Computed values

ωB97M-V//ωB97X-D3(BJ) predicts that the gas-phase dissociation CHCl2Br⁻ (in loosely held pieces) → CHClBr + Cl⁻ (remark: not checked against measurements) has a dissociation energy at 0 K of 0.88 eV.